{"formula": "Au", "sg": "Fm-3m", "case": "(111) surface, 9.6 Å film", "xc": "PBE", "density of states within about 0.2 eV of the Fermi level [states/eV per atom]": 0.314}
{"formula": "In4CuAg", "case": "(100)-cut slab, roughly 10 Å in thickness, outermost In sites occupied by Al", "xc": "PBEsol", "density of states within about 0.2 eV of the Fermi level [states/eV per atom]": 0.310}
{"formula": "V2PAsS6", "sg": "No. 8", "xc": "LDA", "density of states within about 0.2 eV of the Fermi level [states/eV per atom]": 0.537, "spin polarisation near the Fermi level [%]": 98.61, "largest spin moment on one atom [μB]": 2.113}
{"formula": "HfTaSe4", "sg": "P2/m", "xc": "PBEsol", "density of states within about 0.2 eV of the Fermi level [states/eV per atom]": 0.341}
{"formula": "(11-20)-oriented WTiCP surface", "sg": "No. 160", "case": "film thickness 6.3 Å", "xc": "PBE", "density of states within about 0.2 eV of the Fermi level [states/eV per atom]": 0.698}
{"formula": "(010)-oriented Fe4ZrBaP4 surface", "sg": "No. 12", "case": "film thickness 7.7 Å", "xc": "PBE", "remark": "doubtful", "density of states within about 0.2 eV of the Fermi level [states/eV per atom]": 0.853}
{"formula": "(100)-oriented rutile chromium dioxide surface", "sg": "No. 136", "case": "film thickness 6.7 Å", "xc": "vdW-DF-cx", "density of states within about 0.2 eV of the Fermi level [states/eV per atom]": 0.423, "spin polarisation near the Fermi level [%]": 99.90, "largest spin moment on one atom [μB]": 2.314}
{"formula": "(001)-oriented rocksalt tantalum monocarbide surface", "case": "film thickness 8.9 Å", "xc": "LDA", "density of states within about 0.2 eV of the Fermi level [states/eV per atom]": 0.313}